DFT results

Zn$_{5}$CaTe$_{6}$ [P$\bar{3}$1m] | r2SCAN+SOC | formation energy: -0.44 eV/atom
Ga$_{2}$Pt$_{2}$LaSr [P$\bar{3}$m1] | SOGGA | atomic volume: 22.5 Å3/atom
MoCu [Amm2] | vdW-DF-cx (remark: doubtful: it includes the strain energy of another functional's geometry) | formation energy: 0.28 eV/atom
Ge5S3Se2 [Immm] | DFT-PBEsol | frequency of the lowest Γ-point optical mode (negative values denote imaginary frequencies): -96.37 1/cm
Nb3MoS8 [R3m], +1.5% biaxial strain in the (0001) plane | r2SCAN+D3(BJ) | DOS within ~0.4 eV of E$_{F}$: 0.623 states/eV per atom | strain-induced change in total energy: 6.842 meV per atom | average in-plane normal stress (+ tensile, − compressive): 3.711 GPa
RaLi$_{4}$Sb$_{2}$ [R$\bar{3}$m], +0.5% biaxial strain in the (0001) plane | DFT (r2SCAN) | strain-induced change in total energy: 0.308 meV per atom | average in-plane normal stress (+ tensile, − compressive): 0.382 GPa
Ga$_{4}$In$_{2}$NP$_{4}$As [P1] | DD-RSH-CAM | theoretical band gap: 1.00 eV
LaLuV2O8 [I-4m2] | MS0 | formation energy: -3.17 eV/atom